Calculated properties

Calculations on monoclinic Ba<sub>2</sub>CN<sub>2</sub>Br<sub>2</sub> (C2/m) (-1% biaxial strain in the (001) plane) with r²SCAN+D4 yield a ΔE vs. the undeformed cell of 0.744 meV atom⁻¹ and an avg. in-plane stress (+ = tension) of -0.454 GPa.
Calculations on cinnabar (HgS) (+1.5% shear strain between [0001] and [1-100]) with SevenNet-l3i5+D3(BJ) (machine-learned potential) yield a ΔE vs. the undeformed cell of 0.337 meV atom⁻¹ and a stress in shear of 0.301 GPa.
With DFT (PBEsol), we obtain for tetragonal NaLiTeO<sub>4</sub> (I-4) (+0.8% uniaxial strain along [110]) a ΔE vs. the undeformed cell of 0.069 meV atom⁻¹ and a uniaxial stress (tension positive) of 0.169 GPa.
With r2SCAN meta-GGA, we obtain for trigonal ordered ZnS<sub>0.8</sub>Te<sub>0.2</sub> (P3m1) (-3% uniaxial strain along [1-100]) a ΔE vs. the undeformed cell of 5.402 meV atom⁻¹ and a uniaxial stress (tension positive) of -2.674 GPa.
With r²SCAN+D3(BJ)-ATM+SOC, we obtain for orthorhombic cesium magnesium silver sulfide (CsMgAgS<sub>2</sub>) (Cmme) (+1.5% biaxial strain in the (010) plane) a ΔE vs. the undeformed cell of 1.952 meV atom⁻¹ and an avg. in-plane stress (+ = tension) of 0.755 GPa.
With MACE-MPA-0 (machine-learned potential), we obtain for rhombohedral rubidium cerium sulfide (RbCeS<sub>2</sub>) (R-3m) (-1.2% uniaxial strain along [1-100]) a ΔE vs. the undeformed cell of 0.726 meV atom⁻¹ and a uniaxial stress (tension positive) of -0.643 GPa.
With HSE06 hybrid DFT, we obtain for Si-III (+1% biaxial strain in the (111) plane) a ΔE vs. the undeformed cell of 2.320 meV atom⁻¹ and an avg. in-plane stress (+ = tension) of 2.098 GPa.
Calculations on rhombohedral CsBrF<sub>2</sub> (R-3m) (+1.5% biaxial strain in the (0001) plane) with r²SCAN+D3(BJ) yield a ΔE vs. the undeformed cell of 0.549 meV atom⁻¹ and an avg. in-plane stress (+ = tension) of 0.505 GPa.
Calculations on rhombohedral lithium bismuth sulfide (LiBiS<sub>2</sub>) (R-3m) (-1.5% biaxial strain in the (0001) plane) with DFT (PBEsol) yield a ΔE vs. the undeformed cell of 3.351 meV atom⁻¹ and an avg. in-plane stress (+ = tension) of -1.717 GPa.
With PET-OMat-S (machine-learned potential), we obtain for FeAl (Imma) (+2% biaxial strain in the (001) plane) a ΔE vs. the undeformed cell of 6.976 meV atom⁻¹ and an avg. in-plane stress (+ = tension) of 4.376 GPa.
With r2SCAN meta-GGA, we obtain for monoclinic Na<sub>4</sub>H<sub>2</sub>O<sub>2</sub>BrCl (Pm) (-2% uniaxial strain along [010]) a ΔE vs. the undeformed cell of 1.272 meV atom⁻¹ and a uniaxial stress (tension positive) of -1.294 GPa.
Calculations on orthorhombic CsPbBr<sub>3</sub> (+1.6% uniaxial strain along [010]) with r2SCAN meta-GGA yield a ΔE vs. the undeformed cell of 0.576 meV atom⁻¹ and a uniaxial stress (tension positive) of 0.301 GPa.
Calculations on zinc telluride (ZnTe) (-0.5% biaxial strain in the (001) plane) with DFT-LDA yield a ΔE vs. the undeformed cell of 0.323 meV atom⁻¹ and an avg. in-plane stress (+ = tension) of -0.375 GPa.
With optB86b-vdW, we obtain for cubic Nb-Ir-Sn compound NbIrSn (F-43m) (+0.8% biaxial strain in the (001) plane) a ΔE vs. the undeformed cell of 2.021 meV atom⁻¹ and an avg. in-plane stress (+ = tension) of 2.111 GPa.
With PET-OMat-S (machine-learned potential), we obtain for K2NiF4-type Ba<sub>2</sub>SnO<sub>4</sub> (-0.8% biaxial strain in the (001) plane) a ΔE vs. the undeformed cell of 1.225 meV atom⁻¹ and an avg. in-plane stress (+ = tension) of -1.446 GPa.
With PET-MAD-S 1.6 (machine-learned potential), we obtain for trigonal cesium yttrium mercury fluoride (CsYHgF<sub>6</sub>) (P312) (+2% uniaxial strain along [0001], other dimensions held) a ΔE vs. the undeformed cell of 0.641 meV atom⁻¹ and a uniaxial stress (tension positive) of 0.443 GPa.
With MACE-MPA-0+D3(BJ) (machine-learned potential), we obtain for cubic tantalum niobium cobalt germanide (Ta<sub>3</sub>NbCo<sub>4</sub>Ge<sub>4</sub>) (P-43m) (+0.5% uniaxial strain along [110]) a ΔE vs. the undeformed cell of 0.220 meV atom⁻¹ and a uniaxial stress (tension positive) of 0.941 GPa.
Calculations on tetragonal zircon BiVO<sub>4</sub> (I4<sub>1</sub>/amd) (+0.8% biaxial strain in the (001) plane) with MACE-MPA-0 (machine-learned potential) yield a ΔE vs. the undeformed cell of 0.935 meV atom⁻¹ and an avg. in-plane stress (+ = tension) of 1.235 GPa.
Calculations on tetragonal magnesium cadmium zinc oxide (Mg<sub>2</sub>CdZnO<sub>4</sub>) (P-4m2) (+3% biaxial strain in the (001) plane) with r2SCAN meta-GGA yield a ΔE vs. the undeformed cell of 4.941 meV atom⁻¹ and an avg. in-plane stress (+ = tension) of 2.103 GPa.
With HSE06 hybrid DFT, we obtain for orthorhombic GeSiC (Imm2) (+3% uniaxial strain along [100]) a ΔE vs. the undeformed cell of 10.64 meV atom⁻¹ and a uniaxial stress (tension positive) of 7.862 GPa.
Calculations on orthorhombic CdB<sub>2</sub>O<sub>4</sub> (Cccm) (-1.6% uniaxial strain along [100]) with PET-OMat-S (machine-learned potential) yield a ΔE vs. the undeformed cell of 3.320 meV atom⁻¹ and a uniaxial stress (tension positive) of -6.761 GPa.
Calculations on monoclinic CaTlSbBr<sub>2</sub>Cl<sub>4</sub> (C2) (+3% uniaxial strain along [001]) with r2SCAN meta-GGA yield a ΔE vs. the undeformed cell of 0.835 meV atom⁻¹ and a uniaxial stress (tension positive) of 0.258 GPa.
With PET-OMAD-S+D3(BJ) (machine-learned potential), we obtain for trigonal zinc sulfide (ZnS) (P3m1) (-1% biaxial strain in the (10-10) plane) a ΔE vs. the undeformed cell of 1.629 meV atom⁻¹ and an avg. in-plane stress (+ = tension) of -1.407 GPa.
With PET-OMat-S (machine-learned potential), we obtain for rhombohedral Ge<sub>3</sub>C (R3m) (-2.25% uniaxial strain along [11-20]) a ΔE vs. the undeformed cell of 2.864 meV atom⁻¹ and a uniaxial stress (tension positive) of -2.255 GPa.
Calculations on hexagonal Ca-Bi compound CaBi (P6<sub>3</sub>/mmc) (-0.8% biaxial strain in the (0001) plane) with HSE06 hybrid DFT (remark: doubtful) yield a ΔE vs. the undeformed cell of 1.297 meV atom⁻¹.
With BEEF-vdW, we obtain for Ta3Nb3As3Sb2P (C2) (-1.5% biaxial strain in the (001) plane) a ΔE vs. the undeformed cell of 9.959 meV atom⁻¹ and an avg. in-plane stress (+ = tension) of -5.713 GPa.
With r2SCAN meta-GGA, we obtain for trigonal CdZn<sub>3</sub>Se<sub>3</sub>Te (P3m1) (+1.5% uniaxial strain along [11-20], other dimensions held) a ΔE vs. the undeformed cell of 1.479 meV atom⁻¹ and a uniaxial stress (tension positive) of 1.218 GPa.
With PET-OMAD-S (machine-learned potential), we obtain for EuGe2-type BaSi<sub>2</sub> (+1.5% biaxial strain in the (0001) plane, other dimensions held) a ΔE vs. the undeformed cell of 4.996 meV atom⁻¹ and an avg. in-plane stress (+ = tension) of 1.998 GPa.
Calculations on orthorhombic gallium oxide (GaO) (Imm2) (+1% uniaxial strain along [010]) with vdW-DF3-opt1 yield a ΔE vs. the undeformed cell of 0.188 meV atom⁻¹ and a uniaxial stress (tension positive) of 0.923 GPa.
With PET-OMat-S (machine-learned potential), we obtain for FePtNi (I4mm) (+2.4% biaxial strain in the (110) plane, other dimensions held) a ΔE vs. the undeformed cell of 18.05 meV atom⁻¹ and an avg. in-plane stress (+ = tension) of 8.844 GPa.
Calculations on 2H-InAs (-0.8% uniaxial strain along [0001]) with DFT (PBEsol) yield a ΔE vs. the undeformed cell of 0.535 meV atom⁻¹ and a uniaxial stress (tension positive) of -0.759 GPa.
With rev-vdW-DF2, we obtain for trigonal HfZr<sub>2</sub>S<sub>2</sub>Se<sub>4</sub> (P3m1) (-0.75% biaxial strain in the (0001) plane) a ΔE vs. the undeformed cell of 1.272 meV atom⁻¹ and an avg. in-plane stress (+ = tension) of -1.136 GPa.